DFT results

Task: estimate the optB88-vdW//rev-vdW-DF2 result for the reaction RuCp2* → Ru(Cp)* + (Cp)* on Ru(10-15) precovered with 11.8 H per nm² (periodic surface cell of 1.69 square nanometres) (remark: the same calculation in rev-vdW-DF2 missed its lab check on clean surfaces' barriers).
Answer: energy of the activated complex relative to the reactant in the gas phase -1.90 eV